Computed values

When Si3H8* → SiH3SiHSiH3* + H* on CoSi(100) (Co/Si-terminated) with 0.6 nm⁻² of preadsorbed 1,4-diisopropyl-1,4-diazabutadiene (1.56 nm² cell, iPr-dad: 1,4-diisopropyl-1,4-diazabutadiene) is calculated with harmonic transition-state theory on rev-vdW-DF2 (remark: this method missed its lab check on clean surfaces' barriers; an adsorbate has partly split; an adsorbed state may be short-lived; it may split as it lands), the log10 of the forward rate constant in s⁻¹ at 200 °C is 10.6, the log10 of the forward rate constant in s⁻¹ at 300 °C is 11.1 and the log10 of the forward rate constant in s⁻¹ at 400 °C is 11.4.